First-principles data

[RPBE//r2SCAN+rVV10] F-covered Rh(111) at a coverage of 12.1 F atoms/nm², starting from the clean surface, reaction F(g) → F(surface), A = 0.75 nm² per surface cell (remark: r2SCAN+rVV10 missed its lab check; a rebuilt layer, which a real surface needn't reach; r2SCAN+rVV10's magnetism here may be an artefact): average ΔE of reaction over the coverage range from zero to the present coverage = -2.93 eV
[rev-vdW-DF2//r2SCAN+rVV10] O adsorbed at 0.8 per nm² on Ge(100)-(2×1) with one Cl terminating each dimer atom, reaction H2O(g) → O(surface) + H2(g), A = 1.28 nm² per surface cell (remark: r2SCAN+rVV10 missed its lab check on metals; a rebuilt layer, which a real surface needn't reach): average ΔE of reaction over the coverage range from zero to the present coverage = 0.04 eV